Q: What does DFT (r2SCAN) give for Al replacing Co (Al(Co)) (6-fold site) in Ti₄Co₇Ge₆ [No. 229] (on 1 of 14 sublattice sites)?
A: The electronic DOS in a window of about ±0.4 eV centered on the Fermi energy is 0.767 states/eV per atom.

Q: What does DFT (r2SCAN) give for As substituting for Al in MnAl [Pm-3m] (1 in 16)?
A: The electronic DOS in a window of about ±0.4 eV centered on the Fermi energy is 0.543 states/eV per atom, the spin polarization ratio near the Fermi energy is -42.79 % and the largest on-site spin moment is 3.366 μ_B.

Q: What does DFT-PBEsol give for Ni replacing Pt (Ni(Pt)) (site 5 of 5) in WPt₁₂Cu₃ [No. 123] (dopant: Ni, 8.33%)?
A: The electronic DOS in a window of about ±0.4 eV centered on the Fermi energy is 0.918 states/eV per atom, the spin polarization ratio near the Fermi energy is -4.86 %, the M_tot per cell is 0.773 μ_B and the largest on-site spin moment is 0.434 μ_B.

Q: What does r²SCAN+SOC give for Ag4Pd2InSb [Immm]?
A: The electronic DOS in a window of about ±0.4 eV centered on the Fermi energy is 0.358 states/eV per atom.

Q: What does MVS give for Be substituting for Si in Ta2Si [I4/mcm] (25% Be)?
A: The electronic DOS in a window of about ±0.4 eV centered on the Fermi energy is 0.415 states/eV per atom.

Task: estimate the r²SCAN+SOC result for Sr₃Pt₄Ga₇ [No. 2].
Answer: electronic DOS in a window of about ±0.4 eV centered on the Fermi energy 0.401 states/eV per atom

Q: What does r²SCAN+rVV10 give for Ca₄PdIn [No. 15]?
A: The electronic DOS in a window of about ±0.4 eV centered on the Fermi energy is 0.619 states/eV per atom.

Q: What does DFT-PBEsol give for ZrMn₆AlIn₅ [No. 187]?
A: The electronic DOS in a window of about ±0.4 eV centered on the Fermi energy is 1.020 states/eV per atom, the spin polarization ratio near the Fermi energy is -8.18 % and the largest on-site spin moment is 2.377 μ_B.